First-principles data

We ran r2SCAN on CaLa12Ni6 (space group Im-3, #204) and found that its nearest neighbours (Ni–Ni) is 2.54 Å, its nearest neighbours (La–Ni) is 2.74 Å and its nearest neighbours (Ca–La) is 3.85 Å.
When Pd6AuZn (space group C2/m) is calculated with r2SCAN, the elastic constant (C46) is -0.1 GPa.